{"compound": "gas-phase dissociative ionization e⁻ + Pt(MeCp)Me → PtMe + MeCp⁺ + 2 e⁻", "method": "CCSD(T)//ωB97X-D3(BJ)", "remark": "not checked against measurements; a ground state's spin is unsure", "E_th (thermochemical, 0 K) [eV]": 10.74}
{"compound": "alpha-Ga2O3", "system": "La at the Ga position, neutral, La relaxed off-center, defect concentration 1 × 10²⁰ cm⁻³, directionally averaged", "method": "PBEsol (partly with r2SCAN force constants) + T-matrix and Boltzmann transport", "remark": "the same calculation in r2SCAN missed its lab check; the change in the bonds probably reaches beyond the atoms calculated", "relative decrease in lattice thermal conductivity κ_L at 300 K [%]": 18, "increase in inverse thermal conductivity at 300 K [m K/kW]": 14}